Computed values

Crystal	Theory	Result
monoclinic ZnWO4 (010) on trigonal La2O3 (0001)	r2SCAN+rVV10 with HSE06 band edges	valence band discontinuity ΔEv (positive if higher in ZnWO4) -1.17 eV; conduction band discontinuity ΔEc (positive if higher in ZnWO4) -2.10 eV
Pbcn V2C(111) on C2/m HgCdO2(11-1)	r2SCAN+rVV10	shortest interfacial contact distance 1.75 Å; interface dipole barrier -0.418 eV
ScSi/GaSb (001)	r²SCAN	interfacial energy γ -0.194 J m-2
ZrC (001)/Sn (100) interface	r2SCAN+rVV10	work of separation 1.47 J m-2; interfacial work of adhesion (bounded above by 2γ of the metal) 1.19 J m-2; contact angle 0 °; film–substrate separation 2.51 Å